Calculated properties

Formula	Symmetry	System	Theory	Remark	Result
hydroxylated α-cristobalite SiO2(101) (single silanols, 4.9 OH/nm²)	-	reaction O-Hf(OiPr)3* → O-Hf(OH)(OiPr)2* + MeCH=CH2 (alkene elimination; following O-H* + Hf(OiPr)4 → O-Hf(OiPr)3* + iPrOH; the grafted Hf is bonded to one O and one OH of the surface), periodic cell with a 1.63 nm² cross section	transition-state theory on HSE06-D3(BJ)//r2SCAN+rVV10	not checked against measurements	log10 of the first-order rate constant for barrier crossing in 1/s at 100 °C -9.8; log10 of the first-order rate constant for barrier crossing in 1/s at 200 °C -5.1; log10 of the first-order rate constant for barrier crossing in 1/s at 300 °C -2.0; log10 of the first-order rate constant for barrier crossing in 1/s at 400 °C 0.2
monoclinic hafnium oxide	P2_1/c	Pd substitutional on Hf, charge +2, spin 1, about C1 symmetry, nucleus: Pd with 6 O at 1.94 to 2.10 Å, part of the defect, 2.0 Å from the atom with the most spin	PBEsol on HSE06 geometries	transition-metal guests' couplings missed their lab check; the orbital term is left out, and may be large	Pd-105 anisotropic hf coupling b (A_parallel = a_iso + 2b) 4.62 MHz